First-principles data

MgZnSe2 in R3m, +0.8% biaxial strain in the (10-10) plane / r2SCAN / calculated band gap: 2.16 eV
TlNbF8 in Amm2 / QSGW / calculated band gap: 5.84 eV
HfSn2SiO8 in Immm / r2SCAN / calculated band gap: 2.86 eV
Rb2TeO2F4 in I4/m, -1.5% uniaxial strain along [100] / GW (G₀W₀@r2SCAN) / calculated band gap: 7.48 eV
Bi12ZrO20 in I23 / GW (G₀W₀@PBEsol) / calculated band gap: 3.10 eV
La4PtO8 in Cmmm, on the lattice of La4NiO8 / evGW0@r2SCAN / calculated band gap: 2.88 eV
C6H5FN2 in P-1 / mTASK / calculated band gap: 4.44 eV
Ti8MnWCo2 in C2/m, +1.5% shear strain between [100] and [010] / HISS+SOC / calculated band gap: 0.00 eV